crystal & symmetry & functional & remark & formation enthalpy [eV per atom] & observed \\
\hline
ZrPdAuIn & F-43m & r2SCAN-L & - & -0.57 & - \\
La2Rh4PtBi3 & P-4m2 & N12 & - & -0.55 & - \\
Ag₂SnSe₃ & Cmc2₁ & DFT (PBEsol) & - & -0.19 & - \\
Ba₄Zn₆TlSiSn₈ & I-42m & SOGGA & doubtful: it includes the strain energy of another functional's geometry & -0.40 & - \\
NaCu₃ZrSe₂S₂ & Cmm2 & r2SCAN meta-GGA & - & -0.87 & - \\
HfCoSn & P-62m & r2SCAN meta-GGA & - & -0.37 & - \\
ZnGeP₂ & Aem2 & DFT (PBEsol) & - & -0.18 & ZnGeP2 (I-42d): formation enthalpy = -96.7 kJ/mol \\
Pb₂ZrSnO₆ & Pmm2 & HSE06 hybrid DFT & - & -1.96 & - \\
C₂N₂S₄ & P2₁/c & optB86b-vdW & doubtful: it includes the strain energy of another functional's geometry & 0.29 & - \\
CdSn2Se3 & Immm & DFT (PBEsol) & - & -0.44 & - \\
Cu₃HgTe₄ & P-43m & HSE06 hybrid DFT & - & -0.03 & - \\
MgPbSe2 & I-42d & r2SCAN meta-GGA & - & -0.93 & - \\